Within r2SCAN+rVV10, a surface Hf atom (bonded to 6 O and H; 1.9 Å below the adsorbate-free surface's top heavy atom) beside intact adsorbed SiH3Cl on hydroxylated monoclinic HfO2(-111), with 2.3 terminal OH and 2.3 bridging OH per nm² (coverage 0.76 per nm²) (remark: partly dissociated, with a bond stretched by over 18%; at best metastable, as a reacted form is lower) is found to have a shortest bond length Hf-O of 2.00 Å, a longest bond length Hf-O of 2.24 Å and a bond length Hf-H of 2.16 Å.